First-principles data

| Crystal | Symmetry | Case | Method | Remark | Result |
|---|---|---|---|---|---|
| Zn5S3Se2 | #160 | +1.5% biaxial strain in the (10-10) plane | DFT (PBE) | - | volume 21.8 Å3/atom |
| TiTaW6 | Pmmm | +0.8% biaxial strain in the (001) plane | r2SCAN meta-GGA | - | longest W bond length in the first coordination shell 2.786 Å; strain perpendicular to the (001) plane -0.680 % |
| ZrTaSiPt | #47 | at 12 GPa | DFT (PBE) | - | unit-cell edge length a 3.996 Å; lattice parameter b 4.014 Å; c 8.012 Å; density 12.80 g/cc; mean NN distance 2.829 Å; mean distance between the platinum site and the 12 closest atoms 2.832 Å |
| TaSi3Ge4 | P-43m | - | GFN1-xTB (tight binding) | without LO-TO splitting | ω_max(Γ) 332 cm^-1 |